Task: estimate the r2SCAN ΔSCF on r2SCAN+rVV10 geometries result for a C atom (in C11H10Co2O5; bonded to O and Co, and to Co of the surface) of the adsorbed product of the step CCTBA → CO* + C11H10Co2O5* (CCTBA dissociates at its Co-C bond) on pristine Co(0001) (areal coverage of 1.19 per square nanometer) (remark: its lab check passed, but had no case like this; the product may have lower forms).
Answer: C 1s binding energy (referenced to the Fermi level, calibrated to one measured line) 285.60 eV

Task: estimate the rev-vdW-DF2 result for the band of the O-H stretch of weakly hydrogen-bonded OH bonded to Si (one mode per cell) at the reacting site before the step O-SiMe3* + MgCp2 → O-Mg(C5H5)* + Si(C5H5)Me3 (earlier: SiMe3(NMe2) binds at O-H and loses NMe2 as HNMe2) on hydroxylated (101) face of α-cristobalite SiO$_{2}$ with 4.9 OH nm⁻² present as single silanols (cell area 1.6 nm²) (remark: such values missed their lab check in r2SCAN+rVV10).
Answer: harm. freq. 3618 cm-1

Q: What does RPBE//rev-vdW-DF2 give for Si$_{2}$H$_{6}$ adsorbed on the Si-terminated Mo$_{3}$Si(110) surface pre-covered by 8.9 Cl nm⁻² (surface cell area 1.35 nm²) (remark: the same calculation in rev-vdW-DF2 missed its lab check on clean surfaces; an adsorbed state may be short-lived)?
A: The ΔE$_{ads}$ (negative for stable adsorption) is 0.12 eV.

Q: What does LAK on r2SCAN geometries give for an In atom (bonded to 5 O and 1 H; to 6 O without the defect; 1.94 Å from the defect) at interstitial H (charge -1; as H on metal; nearest metals In at 1.9 Å, In at 1.9 Å, In at 2.4 Å, In at 3.1 Å and In at 3.2 Å) in amorphous In-Ga oxide (In:Ga = 3:1) (remark: such values missed their lab check, which had only other elements; a learned potential made the glass; usually not the lowest form at this charge)?
A: The ¹¹⁵In quadrupole coupling C_Q (eQV_zz/h) is 161 MHz.

Task: estimate the DFT-r2SCAN result for a Ga atom (bonded to 4 O; 3.96 Å from the defect) at an O vacancy (charge 0; the missing O was bonded to 1 In and 2 Ga; nearest metals Ga at 1.3 Å, Ga at 1.4 Å, In at 2.6 Å, Ga at 3.3 Å and In at 3.7 Å) in In-Ga-O in the amorphous phase (In:Ga at. ratio 1:5) (remark: not checked against measurements; a learned potential made the glass; with the core hole its sign may differ).
Answer: Ga 1s binding energy shift in the initial-state approximation, relative to the Ga mean in the pristine film 0.12 eV and initial-state Ga 1s core-level binding energy shift relative to the same atom in the defect-free structure 0.04 eV

Q: What does r2SCAN+rVV10 give for a gain peak (mostly the twist of CH2 bonded to two C) in the infrared difference spectrum (after less before, reacting groups only, field normal to the surface, 20 cm-1 line width) of the step Si-H* + Ru(EtCp)(dmpd) → Si-Ru(EtCp)* + Hdmpd (dmpd = 2,4-dimethylpentadienyl) on Si(100)-(2×1):H with one H bonded to each Si of every dimer (cell area 1.2 nm²) (remark: not checked against measurements; the product may have lower forms)?
A: The gain in integrated IR intensity per cell, taken as that of one line of matching height is 2.1 km/mol.

Q: What does RPBE//rev-vdW-DF2 give for the reaction Cu(hfac)(vtms)* → Cu(hfac)* + vtms* on Al/Cu-terminated η2-CuAl(001) (axes b < c < a) (hfac: hexafluoroacetylacetonate, vtms: vinyltrimethylsilane, SiC5H12) (remark: this method puts whole depositions too far uphill)?
A: The reaction energy relative to isolated adsorbed species, without coadsorbate interactions is -0.73 eV.

Q: What does r2SCAN-D4/SMD//B3LYP-D4 with no outer waters give for the aqueous conversion of [Mn(H3SiO4)(OH)(H2O)4] (octahedral, sextet, ligand bound by 1 O, protonated at O ×3) to [Mn(H3SiO4)(OH)(H2O)3] (trigonal bipyramidal, sextet, ligand bound by 1 O, protonated at O ×3) (balanced by liquid water; ligand, in any protonation state: silicate) (remark: not checked against measurements)?
A: The standard Gibbs free energy change at 25 °C is 1.4 kJ mol⁻¹.

Q: What does B3LYP-D4/C-PCM give for the sixth intermediate in the aqueous cleavage of the Si-N bond of Si(NHSiH3)(NH2)2-NH2 (a cluster model of silicon nitride) by two HF (3 further explicit waters, etchant at 1 mol/L, its parts already together, associative path; at this point: adduct)?
A: The Si(central)–N(leaving) bond length is 1.963 Å.

Task: estimate the r2SCAN with HSE06 band edges result for $\mathrm{Mg_{i}}$ in ZrSiO$_{4}$ in I4$_{1}$/amd (remark: the carriers may be the host's own; a lower state may be missing; a charge may not be stable).
Answer: ZPL energy for hole capture by the +1 charge state 5.29 eV, Franck–Condon relaxation energy on hole trapping by the +1 charge state 0.67 eV, ⟨ħω⟩ (h⁺ capture, initial q = +1) 94 meV, lower limit of the Huang-Rhys parameter for hole capture at q = +1 7.1, classical barrier for nonradiative hole capture in charge state +1 8.00 eV and full width at half maximum of the emission band at 300 K for hole capture at charge +1 0.61 eV

Q: What does rev-vdW-DF2 give for the reaction Al(CH3)* + H* → Al* + CH4* on Al-terminated D023-ZrAl3(110) (remark: this method puts whole depositions too far uphill)?
A: The reaction energy relative to isolated adsorbed species, without coadsorbate interactions is 0.01 eV.

Task: estimate the transition-state theory on PBEsol with r2SCAN+rVV10's prefactor result for a single P adatom on the Mo(211) surface (remark: the same calculation in r2SCAN+rVV10 missed its lab check on barriers).
Answer: single-path hopping rate in the most favorable direction at 25 °C 720 s⁻¹, single-path hopping rate in the most favorable direction at 100 °C 67000 s⁻¹, single-path hopping rate in the most favorable direction at 250 °C 1.2e+07 s⁻¹ and single-path hopping rate in the most favorable direction at 400 °C 2e+08 s⁻¹

Task: estimate the DD-PBE0 on HSE06 geometries result for $\mathrm{Rh_{Si}}$ in 3C-SiC in F$\bar{4}$3m (3C polytype, charge 0, spin 1/2, about C3v symmetry, nucleus: Si with 4 C at 1.86 to 1.89 Å, 3.12 Å from the atom with the most spin, mean of 3 alike).
Answer: net spin within the atom's Voronoi cell 0.024 electrons

Task: estimate the HSE06 ΔSCF on r2SCAN+rVV10 geometries result for a surface Zn atom (bonded to 3 O, and to N of the adsorbate; 0.1 Å below the adsorbate-free surface's top heavy atom; one of 2 alike) beside the adsorbed product of the step Sn(NMe2)4 → Sn(NMe2)3* + NMe2* on ZnO(10$\bar{1}$0) (wurtzite, clean surface) (areal coverage of 0.75 per square nanometer) (remark: its lab check passed, but had no case like this; its calibration, in a metal, may not carry over; the product may have lower forms).
Answer: E$_{B}$(Zn 2p3/2) (adsorbate-free surface E$_{vac}$ = 0, calibrated to one experimental line) 1026.76 eV

Q: What does r2SCAN+rVV10 give for perovskite BaTiO$_{3}$:Ca,Hf (6 Ca_Ba + 6 Hf_Ti per 8 f.u.) (one special quasirandom structure, stress-free, monoclinic Cc) (remark: not checked against measurements)?
A: The mean Ti–X distance (X = bonded atom) is 1.936 Å, the minimum bond length around Ti is 1.815 Å, the effective number of nearest neighbors around Ti is 5, the max. Ti displacement from ideal site is 0.23 Å and the max. O displacement from ideal site is 0.64 Å.

Q: What does RPBE give for an unsaturated As bond with As, Ga and In back-bonds, one each, near the interface of Al$_{2}$O$_{3}$ on As-terminated In$_{0.5}$Ga$_{0.5}$As(001) (1.3 Å into the In0.5Ga0.5As from interface 1, the upper As-terminated (001) face of In0.5Ga0.5As against Al2O3, total charge 0, reaction: As-H + NH3 → As-NH2 + H2) (remark: one path at one site in one model; may include a change elsewhere in the stack; not checked against measurements)?
A: The E$_{a}$ (forward) is 1.78 eV, the activation energy of the reverse reaction is 0.89 eV and the reaction energy, ΔE is 0.89 eV.

Q: What does PBEsol on HSE06 geometries give for the ($\mathrm{Y_{Al}}$ + $\mathrm{C_{O}}$) complex in α-Al$_{2}$O$_{3}$ in R$\bar{3}$c (charge +1, spin 1/2, about C1 symmetry, nucleus: O with 4 Al at 1.84 to 1.99 Å, 2.49 Å from the atom with the most spin) (remark: a lower, rearranged state exists)?
A: The ¹⁷O isotropic hyperfine coupling constant is -18.0 MHz, the axial component of the ¹⁷O hyperfine tensor, (A∥ − A$_{iso}$)/2 is -11.5 MHz, the ¹⁷O quadrupole coupling constant is 2.17 MHz and the net spin within the atom's Voronoi cell is 0.070 electrons.

Task: estimate the PBEsol ΔSCF on r2SCAN geometries result for F on O's site next to Y on Hf's site in HfZrO4 in Pc (polar orthorhombic phase, Hf and Zr in alternate (001) planes, charge -2, on the O site with 2 Zr at 2.04 to 2.16 Å and 1 Hf at 2.13 Å, atom: Zr with 6 O at 2.09 to 2.53 Å and 1 F at 2.18 Å, 2.2 Å from the defect) (remark: such values missed their lab check, which had only other elements).
Answer: Zr 3d core-level shift relative to the perfect crystal -1.62 eV

Q: What does DFT-HSE06 give for Si on Al's site next to a vacancy of N in wurtzite AlN in P63mc (net spin 1 μB at charge +1 and 0 μB at charge 0)?
A: The trap level E$_{t}$ − E$_{v}$ (+/0) is 3.69 eV and the trap depth E$_{c}$ − E$_{t}$ (+/0) is 1.90 eV.

Q: What does DFT-r2SCAN give for polar orthorhombic HfO$_{2}$ (space group Pca2_1) with 6.25% of the cations replaced by Sc and 6.25% by V (stress-free, single Hf$_{28}$Sc$_{2}$V$_{2}$O$_{64}$ special quasirandom structure, collective polarization reversal through the nonpolar tetragonal intermediate) (remark: the same calculation in r2SCAN+rVV10 missed its lab check; the tetragonal structure is distorted; real films switch at far lower fields)?
A: The intrinsic E$_{c}$ from the steepest slope of the path (forward) is 11.4 MV/cm and the intrinsic coercive field from the maximum slope of the switching path, backward is 10.6 MV/cm.

Q: What does harmonic transition-state theory on optB88-vdW//rev-vdW-DF2 give for the reaction Mo((CH3)3CN)2(N(CH3)2)2* → Mo((CH3)3CN)(N(CH3)2)2* + (CH3)3CN* on Si-terminated tetragonal MoSi2(112) precovered with 4.8 CH3 per nm² (1.65 nm² cell) (remark: the same calculation in rev-vdW-DF2 missed its lab check on clean surfaces' barriers; the surface itself rearranges; the layer rearranges into a higher form than its reference, and a lower one may exist; getting through the layer probably has a higher barrier; no saddle, and the path may rise further; may be too fast, as any rise to the separated fragments isn't counted)?
A: The base-10 logarithm of the forward reaction rate constant in s⁻¹ at 200 °C is -29.7, the base-10 logarithm of the forward reaction rate constant in s⁻¹ at 300 °C is -23.5, the base-10 logarithm of the forward reaction rate constant in s⁻¹ at 400 °C is -19.2 and the log10 of the reactive sticking probability at 300 °C, assuming no blocking by the layer is -35.2.

Task: estimate the ωB97M-V//ωB97X-D3(BJ) result for the gas-phase dissociation VH(OEt)3 → V(OEt)3 + H (remark: not checked against measurements).
Answer: bond strength (BDE, 0 K) 2.13 eV

Q: What does RPBE//rev-vdW-DF2 give for the reaction Co(acac)3* → Co(CH3C(O)CHC(CH2)O)(acac)2* + H* on Co/Si-terminated CoSi(100) precovered with 2.6 CH3 per nm² (1.56 nm² cell, acac: acetylacetonate)?
A: The ΔE$_{a}$,app (covered − clean), with gas-phase reference states is 0.61 eV.

Q: What does r2SCAN with semicore states give for a Ga atom (bonded to 5 O at 1.85 to 2.29 Å) in In-Ga-O in the amorphous phase (In:Ga at. ratio 2:1) (quenched, defect-free, sample ID 4) (remark: such values missed their lab check; a learned potential made the glass)?
A: The C_Q(⁷¹Ga) is 21.4 MHz.

Q: What does r2SCAN molecular dynamics give for the recoil ejection of OH from the surface of hydroxylated monoclinic-HfO$_{2}$($\bar{1}$11) carrying 2.3 terminal and 2.3 bridging OH/nm² (8.009 eV of recoil energy imparted along the outward normal to the entire OH moiety, attached via 2 O–Hf bonds with its O lying 1.22 Å beneath the topmost atom, 1.31 nm² simulation cell, 0 K, single run)?
A: The Δz of OH at 5.77 fs is 0.54 Å, the Δz of OH at 12.19 fs is 1.06 Å, the Δz of OH at 19.66 fs is 1.56 Å, the Δz of OH at 28.43 fs is 2.06 Å, the Δz of OH at 38.65 fs is 2.54 Å and the Δz of OH at 50.05 fs is 3.01 Å.

Q: What does HISS + one-dimensional multiphonon theory with HSE06 coupling give for the ($\mathrm{F_{i}}$ + $\mathrm{Mg_{Zn}}$) complex in indium gallium zinc oxide (InGaZnO$_{4}$) in P2/m (no cation disorder, net spin moment per supercell 1 μB in charge state 0 and 0 μB in charge state -1) (remark: the same atoms are lower as another defect; the carrier changes its orbital on the way; from an extrapolated curve; near or past the s-wave limit, so it only shows fast capture; such values missed their lab check badly, and real capture can be far faster)?
A: The direct NMP hole capture cross section, 300 K, charge state -1 is 1e-12 cm².

Q: What does PBE0-D3(BJ)//ωB97X-D3(BJ) give for the gas-phase ligand-exchange reaction HfHI$_{3}$ + SiH$_{4}$ → HfH$_{2}$I$_{2}$ + SiH$_{3}$I (remark: not checked against measurements)?
A: The Δ$_{r}$H(298 K) is 122.6 kJ mol⁻¹.

Task: estimate the DFT-r2SCAN result for the ($\mathrm{V_{Si}}$ + $\mathrm{P_{Si}}$) complex in zircon-type HfSiO$_{4}$ (charge 0, C1 symmetry, local vibrational mode: the highest of 2, mainly a stretch of O-O) (remark: its lab check passed, but had no case like this; may lie within the host's longitudinal optical band).
Answer: harm. freq. 1158 cm-1

Q: What does PBE0-D3(BJ)//ωB97X-D3(BJ) give for the gas-phase dissociative ionization e⁻ + Sn(MeCp)2 → Sn(MeCp) + MeCp⁺ + 2 e⁻ (remark: not checked against measurements; a ground state's spin is unsure)?
A: The 0 K thermochemical limit for the reaction is 10.53 eV.

Q: What does rev-vdW-DF2 give for the Ni(CO)$_{4}$* → Ni(CO)$_{3}$* + CO* step on a mixed Al/Ni-terminated NiAl(110) slab carrying 2.1 co-adsorbed CH$_{3}$CH(CH$_{2}$)CH$_{3}$ per nm² (surface cell area 0.94 nm²) (remark: this method missed its lab check on clean surfaces' barriers; an adsorbed state may be short-lived; no saddle, as the path falls straight to the products; the top lies below the separated reactants or products)?
A: The forward barrier on the proposed reaction coordinate, measured from the adsorbed reactant is -0.04 eV.

Task: estimate the rev-vdW-DF2 result for Ru(acac)2(CO)2 adsorbed on Ru(10-15) precovered with 10.6 B per nm² (1.69 nm² cell, acac: acetylacetonate) (remark: this method missed its lab check on clean surfaces; the surface itself rearranges; an adsorbed state may be short-lived; the search may have missed a lower arrangement of the layer; the clean surface was searched harder than the layer; it binds differently on the clean surface).
Answer: adsorption energy relative to that on the clean surface (positive = destabilized) 0.74 eV

Task: estimate the rev-vdW-DF2 result for the Ni cluster of 3 atoms on β-Si$_{3}$N$_{4}$(10$\bar{1}$0) carrying 4.5 NH$_{2}$/nm² and 4.5 NH/nm² (most favorable adsorption geometry found, cluster unreacted with the surface) (remark: the same calculation in r2SCAN+rVV10 missed its lab check; may include a change of the surface itself; an atom lies within the surface).
Answer: cluster binding energy per atom vs. separated adatoms on the surface (positive = bound) 0.84 eV and E$_{f}$/atom, referenced to the bulk metal 2.05 eV